Task: estimate the PBEsol ΔSCF on r2SCAN+rVV10 geometries result for a surface W atom (bonded to 2 O and 10 W, and to Cl of the adsorbate; 1.1 Å below the adsorbate-free surface's top heavy atom) beside reacted HfCl4 (split into Cl3Hf (on O and W) and Cl (on W)) on W(110), with half a layer of O in threefold hollows (2×1) (coverage 0.88 per nm²) (remark: its lab check passed, but had no case like this; other products may be lower).
Answer: W 4f7/2 core-level binding energy (CLBE, Fermi-level reference, aligned to one measured peak) 31.93 eV and tungsten 4f7/2 core-electron binding energy shift (ΔCEBE) from the same level in the substrate 0.54 eV